RbLiSr2Cl6 (#123), at 3 GPa by GGA-PBE → atomic volume 32.5 Å^3/atom